DFT results

At the HSE06 level, GaCuBe2S4 (I-42m) shows a calculated band gap of 3.42 eV.